Q: What does transition-state theory on r2SCAN+rVV10 give for the etch step (*Si)2(*SiH)Si(NH2) + HBr(g) → (*Si)2SiBr(NH2) + *SiH2 (HBr breaking the Si-Si dimer bond) on Si(100)-(2×1) fully covered by NH<sub>2</sub>–Si–Si–H dimers, all oriented the same way within the row (1.18 nm² surface cell) (remark: this method missed its lab check on barriers; a higher saddle may lie on the way)?
A: The common logarithm of the rate in s⁻¹ per empty site for crossing the barrier from the gas at 1 Torr and 250 °C is -0.4 and the common logarithm of the rate in s⁻¹ per empty site for crossing the barrier from the gas at 1 Torr and 600 °C is 1.0.

Q: What does transition-state theory on r2SCAN+rVV10 give for the ligand transfer O* + COCl2 → O-COCl* + Cl*, which hands Cl to a top Si atom (originally bonded to 4 O) on a-SiO<sub>2</sub> with free OH at 1.4 per nm² (1.45 nm² surface cell) (remark: not checked against measurements; one patch of a glass that a learned potential made; the site is in a strained three-membered ring; the surface is metastable, as it has a lower form)?
A: The log10 of the pseudo-first-order rate constant in s⁻¹ per free site, from the gas at 1 Torr and 150 °C is -12.0, the log10 of the pseudo-first-order rate constant in s⁻¹ per free site, from the gas at 1 Torr and 250 °C is -9.6, the log10 of the pseudo-first-order rate constant in s⁻¹ per free site, from the gas at 1 Torr and 350 °C is -7.9, the log10 of the rate coefficient in s⁻¹ for crossing the activation barrier from the adsorbed state, 150 °C is -6.0, the log10 of the rate coefficient in s⁻¹ for crossing the activation barrier from the adsorbed state, 250 °C is -2.6 and the log10 of the rate coefficient in s⁻¹ for crossing the activation barrier from the adsorbed state, 350 °C is -0.2.

Q: What does transition-state theory on RPBE//r2SCAN+rVV10 give for the reaction SiH2Cl2(g) → SiHCl2* + H* (dissociative adsorption) at the two atoms of one dimer (bare Si and bare Si) on otherwise H-terminated 3C-SiC(001)-(2×1) surface (1.52 nm² surface cell) (remark: r2SCAN+rVV10 missed its lab check on barriers; a barrierless path may exist)?
A: The lg(r/s⁻¹) per free surface site, gas → TS, 1 Torr, 1100 °C is -0.7, the lg(r/s⁻¹) per free surface site, gas → TS, 1 Torr, 1350 °C is -0.3 and the lg(r/s⁻¹) per free surface site, gas → TS, 1 Torr, 1600 °C is 0.0.

Q: What does transition-state theory on RPBE//r2SCAN+rVV10 give for the reaction Cr(CO)6 → Cr(CO)5* + CO (neutral ligand's displacement) on hydroxyl-covered α-Al<sub>2</sub>O<sub>3</sub>(0001) surface bearing 15.3 bridging OH groups nm⁻² (1.37 nm² surface cell) (remark: not checked against measurements; the saddle may be that of another motion)?
A: The lg(r/s⁻¹) per free surface site, gas → TS, 1 Torr, 100 °C is -25.5, the lg(r/s⁻¹) per free surface site, gas → TS, 1 Torr, 200 °C is -19.6, the lg(r/s⁻¹) per free surface site, gas → TS, 1 Torr, 300 °C is -15.8 and the lg(r/s⁻¹) per free surface site, gas → TS, 1 Torr, 400 °C is -13.0.

Q: What does transition-state theory on rev-vdW-DF2//r2SCAN+rVV10 give for the reaction NH3 → NH2* + H* (dissociative adsorption) on clean Cu(100) (1.01 nm² surface cell) (remark: r2SCAN+rVV10 missed its lab check on barriers)?
A: The lg(r/s⁻¹) per free surface site, gas → TS, 1 Torr, 100 °C is -5.4, the lg(r/s⁻¹) per free surface site, gas → TS, 1 Torr, 200 °C is -3.8, the lg(r/s⁻¹) per free surface site, gas → TS, 1 Torr, 300 °C is -2.7, the lg(r/s⁻¹) per free surface site, gas → TS, 1 Torr, 400 °C is -1.9, the lg(k/s⁻¹), adsorbed state → TS, at 100 °C is -4.6 and the lg(k/s⁻¹), adsorbed state → TS, at 200 °C is -1.1.

Task: estimate the transition-state theory on ωB97M-V//r2SCAN+rVV10 result for the reaction Ga(CH3)3(g) → Ga(CH3)2* + CH3* (dissociative adsorption; Ga(CH3)2 goes to the Sb atom and CH3 to the Ga atom) at two bonded surface atoms (bare Ga and bare Sb) on clean (110) surface of GaAs (1.35 nm² surface cell) (remark: r2SCAN+rVV10 missed its lab check on barriers).
Answer: lg(r/s⁻¹) per free surface site, gas → TS, 1 Torr, 400 °C 3.5, lg(r/s⁻¹) per free surface site, gas → TS, 1 Torr, 550 °C 2.9, lg(r/s⁻¹) per free surface site, gas → TS, 1 Torr, 700 °C 2.4, lg(k/s⁻¹), adsorbed state → TS, at 400 °C 10.7, lg(k/s⁻¹), adsorbed state → TS, at 550 °C 11.1 and lg(k/s⁻¹), adsorbed state → TS, at 700 °C 11.3

Q: What does transition-state theory on HSE06-D3(BJ)//r2SCAN+rVV10 give for the reaction Zn(CH3)2(g) → ZnCH3* + CH3* (dissociative adsorption; ZnCH3 goes to the As atom and CH3 to the In atom) at a threefold atom at the trench's edge and the dimer atom that it bears (bare In and bare As) on clean InAs(001)-(2×4)β2 (2.96 nm² surface cell) (remark: r2SCAN+rVV10 missed its lab check on barriers)?
A: The lg(r/s⁻¹) per free surface site, gas → TS, 1 Torr, 550 °C is 4.5, the lg(r/s⁻¹) per free surface site, gas → TS, 1 Torr, 700 °C is 4.1, the lg(k/s⁻¹), adsorbed state → TS, at 400 °C is 9.2, the lg(k/s⁻¹), adsorbed state → TS, at 550 °C is 9.9 and the lg(k/s⁻¹), adsorbed state → TS, at 700 °C is 10.3.

Task: estimate the transition-state theory on HSE06-D3(BJ)//r2SCAN+rVV10 with a ωB97M-V cluster correction result for the etch step (*Ge)SiF3 + HCl(g) → *GeH + SiClF3(g) (HCl breaking the last Si-Ge back bond) on H-Ge(111) surface with each top Ge atom singly terminated (1.25 nm² surface cell) (remark: r2SCAN+rVV10 missed its lab check on barriers).
Answer: common logarithm of the rate in s⁻¹ per empty site for crossing the barrier from the gas at 1 Torr and 25 °C -24.4, common logarithm of the rate in s⁻¹ per empty site for crossing the barrier from the gas at 1 Torr and 250 °C -12.7, common logarithm of the rate in s⁻¹ per empty site for crossing the barrier from the gas at 1 Torr and 600 °C -6.4, log₁₀[k(25 °C)/s⁻¹] for reaction from the adsorbed complex -18.3 and log₁₀[k(250 °C)/s⁻¹] for reaction from the adsorbed complex -5.6

Task: estimate the transition-state theory on r2SCAN+rVV10 result for the ligand transfer F* + SiH4 → H* + SiH3F, which hands H to a top Zn atom (originally bonded to 4 F and 1 O) on fluorinated wurtzite ZnO(10-10), with 11.9 F per nm² (1.34 nm² cell) (remark: this method missed its lab check on barriers; the surface is metastable, as it has a lower form).
Answer: log10 of the pseudo-first-order rate constant in s⁻¹ per free site, from the gas at 1 Torr and 150 °C -1.7, log10 of the pseudo-first-order rate constant in s⁻¹ per free site, from the gas at 1 Torr and 250 °C -0.9, log10 of the pseudo-first-order rate constant in s⁻¹ per free site, from the gas at 1 Torr and 350 °C -0.3, log10 of the rate coefficient in s⁻¹ for crossing the activation barrier from the adsorbed state, 150 °C 4.1, log10 of the rate coefficient in s⁻¹ for crossing the activation barrier from the adsorbed state, 250 °C 5.6 and log10 of the rate coefficient in s⁻¹ for crossing the activation barrier from the adsorbed state, 350 °C 6.5

Q: What does transition-state theory on r2SCAN+rVV10 give for the etch step CH3F(g) → CH3 (on 1 O) + F (on 1 Hf), with the surface's O-Hf formed, and Hf-O parted (CH3F breaking its C-F bond) on bare a-HfO<sub>2</sub> slab (1.19 nm² surface cell) (remark: not checked against measurements; one patch of a glass that a learned potential made)?
A: The log10 of the pseudo-first-order rate constant in s⁻¹ per free site, from the gas at 1 Torr and 250 °C is 1.5, the log10 of the pseudo-first-order rate constant in s⁻¹ per free site, from the gas at 1 Torr and 600 °C is 1.7, the log10 of the rate coefficient in s⁻¹ for crossing the activation barrier from the adsorbed state, 25 °C is -4.6, the log10 of the rate coefficient in s⁻¹ for crossing the activation barrier from the adsorbed state, 250 °C is 2.6 and the log10 of the rate coefficient in s⁻¹ for crossing the activation barrier from the adsorbed state, 600 °C is 6.5.

Q: What does transition-state theory on ωB97M-V//r2SCAN+rVV10 give for the reaction O-GaCl2* + H2O → O-GaCl(OH)* + HCl (co-reactant's ligand exchange; following O-H* + GaCl3 → O-GaCl2* + HCl; the grafted Ga is bonded to one O and one OH of the surface) on OH-covered bixbyite In<sub>2</sub>O<sub>3</sub>(111), bridging OH site density 3.4 per nm² (1.78 nm² surface cell) (remark: r2SCAN+rVV10 missed its lab check on barriers; a lower path may exist; the barrier may be largely the molecule's release from another site; the products lie above the transition state)?
A: The lg(r/s⁻¹) per free surface site, gas → TS, 1 Torr, 200 °C is -0.5, the lg(r/s⁻¹) per free surface site, gas → TS, 1 Torr, 300 °C is 0.2, the lg(r/s⁻¹) per free surface site, gas → TS, 1 Torr, 400 °C is 0.7, the lg(k/s⁻¹), adsorbed state → TS, at 100 °C is -4.1, the lg(k/s⁻¹), adsorbed state → TS, at 200 °C is -0.2 and the lg(k/s⁻¹), adsorbed state → TS, at 300 °C is 2.3.

Task: estimate the transition-state theory on ωB97M-V//r2SCAN+rVV10 result for the etch step (*N)2(*NH)SiF + HCl(g) → (*N)(*NH)SiClF + *NH (HCl breaking the Si-N back bond (to *N)) on beta-Si<sub>3</sub>N<sub>4</sub> (0001) surface bearing 6.0 NH<sub>2</sub> and 6.0 NH per nm² (1.50 nm² surface cell) (remark: r2SCAN+rVV10 missed its lab check on barriers; a higher saddle may lie on the way; the saddle covers only a later part of the step).
Answer: log10 of the pseudo-first-order rate constant in s⁻¹ per free site, from the gas at 1 Torr and 250 °C -14.0, log10 of the pseudo-first-order rate constant in s⁻¹ per free site, from the gas at 1 Torr and 600 °C -7.4, log10 of the rate coefficient in s⁻¹ for crossing the activation barrier from the adsorbed state, 25 °C -30.3, log10 of the rate coefficient in s⁻¹ for crossing the activation barrier from the adsorbed state, 250 °C -11.7 and log10 of the rate coefficient in s⁻¹ for crossing the activation barrier from the adsorbed state, 600 °C -1.8

Task: estimate the transition-state theory on r2SCAN+rVV10 result for the etch step SF6(g) → 2 F (each on 1 Ni) + SF4 (on 1 Ni), where the SF4 is held only through its F, with no bond from its S to the surface (SF6 breaking its S-F bond) on bare (100) facet of NiO (1.38 nm² surface cell) (remark: not checked against measurements; a barrierless path may exist; a spin crossing wasn't calculated; a structure isn't fully relaxed; no Hubbard U).
Answer: log10 of the pseudo-first-order rate constant in s⁻¹ per free site, from the gas at 1 Torr and 25 °C 1.1, log10 of the pseudo-first-order rate constant in s⁻¹ per free site, from the gas at 1 Torr and 250 °C 2.4, log10 of the pseudo-first-order rate constant in s⁻¹ per free site, from the gas at 1 Torr and 600 °C 3.3, log10 of the rate coefficient in s⁻¹ for crossing the activation barrier from the adsorbed state, 25 °C 6.1, log10 of the rate coefficient in s⁻¹ for crossing the activation barrier from the adsorbed state, 250 °C 9.5 and log10 of the rate coefficient in s⁻¹ for crossing the activation barrier from the adsorbed state, 600 °C 11.4

Task: estimate the transition-state theory on RPBE//r2SCAN+rVV10 result for the ligand transfer F* + SiBr4 → Br* + SiFBr3, which hands Br to a top Hf atom (originally bonded to 6 F) on amorphous HfF<sub>4</sub> (a-HfF<sub>4</sub>) (1.39 nm² surface cell) (remark: r2SCAN+rVV10 missed its lab check on barriers; one site of one small amorphous model).
Answer: log10 of the pseudo-first-order rate constant in s⁻¹ per free site, from the gas at 1 Torr and 150 °C -16.0, log10 of the pseudo-first-order rate constant in s⁻¹ per free site, from the gas at 1 Torr and 250 °C -13.1 and log10 of the pseudo-first-order rate constant in s⁻¹ per free site, from the gas at 1 Torr and 350 °C -11.0

Task: estimate the transition-state theory on r2SCAN+rVV10 result for the reaction AsH3(g) + Cl* → AsH2* + HCl(g) (exchange with a surface group; the molecule's H atom bonds to the surface group's Cl atom, and the rest of the molecule stays on the surface) at a surface Ga atom on otherwise clean GaAs(110) (a neighbouring As bears H, 1.35 nm² cell) (remark: not checked against measurements; the barrier may be largely the molecule's release from another site; the products lie above the transition state).
Answer: lg(r/s⁻¹) per free surface site, gas → TS, 1 Torr, 400 °C -1.9, lg(r/s⁻¹) per free surface site, gas → TS, 1 Torr, 550 °C -1.1, lg(r/s⁻¹) per free surface site, gas → TS, 1 Torr, 700 °C -0.6, lg(k/s⁻¹), adsorbed state → TS, at 400 °C 2.4, lg(k/s⁻¹), adsorbed state → TS, at 550 °C 4.2 and lg(k/s⁻¹), adsorbed state → TS, at 700 °C 5.5

Q: What does transition-state theory on r2SCAN+rVV10 give for the reaction O2 → O* + O* (dissociative adsorption) on clean Pt(111) (1.07 nm² surface cell) (remark: this method missed its lab check on barriers; its electronic state is in doubt)?
A: The lg(r/s⁻¹) per free surface site, gas → TS, 1 Torr, 200 °C is 4.9, the lg(r/s⁻¹) per free surface site, gas → TS, 1 Torr, 300 °C is 4.4, the lg(r/s⁻¹) per free surface site, gas → TS, 1 Torr, 400 °C is 4.1, the lg(k/s⁻¹), adsorbed state → TS, at 100 °C is 7.0, the lg(k/s⁻¹), adsorbed state → TS, at 200 °C is 8.4 and the lg(k/s⁻¹), adsorbed state → TS, at 300 °C is 9.3.